Computed values

With DFT (PBEsol), we obtain for NiAuIn4 (P4/mmm, no. 123) a 589 nm reflectivity of 62.78 %, a RI at 589 nm of 3.387, a k at 589 nm of 4.142, a RI at 193 nm of 0.761 and a k at 193 nm of 1.756.

With DFT (PBEsol), we obtain for Pd4Ag5 (C2/m, no. 12) a 589 nm reflectivity of 60.63 %, a RI at 589 nm of 2.261, a k at 589 nm of 3.513 and a k at 193 nm of 1.356.

With OFR2, we obtain for ScCdGa (P-6m2, no. 187) (in the unit cell of ScAgGa) a 589 nm reflectivity of 49.11 %, a RI at 589 nm of 3.079, a k at 589 nm of 2.750, a RI at 193 nm of 0.797 and a k at 193 nm of 2.260.

Calculations on BaSrO4 (C2/m, no. 12) (P = 4 GPa) with GW (G₀W₀@HSE06) yield a 589 nm reflectivity of 8.464 %, a RI at 589 nm of 1.821, a k at 589 nm of 0.000, a RI at 193 nm of 2.099 and a k at 193 nm of 0.121.